Calculated properties

Calculations on the C-Zn pair (C_N–Zn_Al) in wurtzite AlN (charge -1, spin 1/2, about C3v symmetry, nucleus: Al with 4 N at 1.85 to 1.90 Å, 3.74 Å from the atom with the most spin, mean of 6 alike) with HSE yield a ²⁷Al quadrupolar coupling constant of -3.95 MHz, an asymmetry of the EFG tensor of 0.38 and an integrated spin magnetization in the atom's Voronoi volume of -0.001 electrons.